Calculated properties

## bare RuAl(110), C atom (bonded to H and 2 C, and to 2 Ru and Al of the surface; one of 3 alike) of intact adsorbed NiCp2, coverage 1.00 per nm²
r2SCAN+rVV10 results
remark: partly dissociated, with a bond stretched by over 18%
C-H bond distance: 1.18 Å
shortest C-C bond distance: 1.47 Å
maximum bond distance r_max(C–C): 1.48 Å
d_min(C_ads–Ru_surf): 2.26 Å
max. C-Ru bond length (adsorbate-substrate): 2.46 Å
adsorbate–substrate bond distance d(C–Al): 2.35 Å